Simulation summary

Crystal  Symmetry  System  Method  Formation energy [eV per atom]  experimental value
Rb₈Mn₄F₁₉  P4mm, no. 99  -  r²SCAN+U  -3.0  -
Zr₂Al₃Si  P6₃/mmc, no. 194  -  r²SCAN  -0.5  -
Sr₂BeP₂  P2₁/c, no. 14  -  r²SCAN+rVV10  -1.1  -
NaAuS  P4₂/ncm, no. 138  -  PBE  -0.7  -
Na₂Mn₃F₁₂  R3̄, no. 148  -  r²SCAN+U  -2.8  -
TaW₂ReOs₄B₂  P4/mbm, no. 127  -  PBE  -0.1  -
TaCoSi  Pnma, no. 62  spin polarization neglected  r²SCAN  -0.7  -
K2NaCoF6  Fm-3m  -  r²SCAN+rVV10  -2.8  -
RbK₂As₇  P1̄, no. 2  -  r²SCAN+rVV10  -0.4  -
CsRbNaP  F4̄3m, no. 216  -  r²SCAN+rVV10  -0.3  -
LuIn₇  P4/mmm, no. 123  -  r²SCAN  -0.2  -
Mg₃OsH₆  Amm2, no. 38  -  r²SCAN  -0.3  -
Cs2Ag2SnTe4  Ibam  -  r²SCAN+rVV10  -0.6  -
CaHf₂SnO₆  Pmn2₁, no. 31  -  PBE  -2.9  -
CsPF₆  R3̄m, no. 166  -  PBE  -2.8  CsPF6 (Fm-3m): formation enthalpy = -2379 kJ/mol (298 K)
Nb₇C  I4/mmm, no. 139  -  r²SCAN+rVV10  -0.2  -